r2SCAN meta-GGA gives NiPt in I41/amd a states at Fermi level with spin-orbit coupling of 1.10 per eV per atom and a cohesive energy with spin-orbit coupling of 4.94 eV/atom. r2SCAN meta-GGA gives BaPdGe2 in R-3m an absorption of a small sphere in water (400 to 700 nm) of 17 μm²/μm³ and an absorption of a small sphere in water (700 to 1350 nm) of 7.2 μm²/μm³. r²SCAN+U gives Rb5UO5 in C2/m a mean Bader charge (Rb) of 0.67 e, a mean Bader charge (U) of 2.92 e and a mean Bader charge (O) of -1.26 e. r2SCAN meta-GGA gives Hf2TiRh3 in P-3m1 a states at the Fermi level of 1.09 per eV per atom. In experiments on YH3 (P-3c1), the band gap is 2.45 eV. HSE06 hybrid DFT predicts that hexagonal YH3 in P-3c1 has a computed band gap of 0.37 eV. r²SCAN+rVV10 predicts that Rb3Cu2Cl7 in Ccce has a bulk over shear modulus of 2.18, a longitudinal sound speed of 3.31 km/s, a transverse sound speed of 1.77 km/s, a mean sound speed of 1.98 km/s, a Debye temperature of 199 K and a minimum lattice thermal conductivity of 0.44 W/(m K). HSE06 hybrid DFT predicts that Rb2TbHoTe4 in P2/m (remark: 4f levels left out) has a computed least direct gap of 1.93 eV, a computed band gap with spin-orbit coupling of 1.63 eV and a computed least direct gap with spin-orbit coupling of 1.63 eV. r2SCAN meta-GGA gives Ni8SbP2 in C2/m a resistivity times mean free path along worst axis of 21.3 ×10⁻¹⁶ Ω m².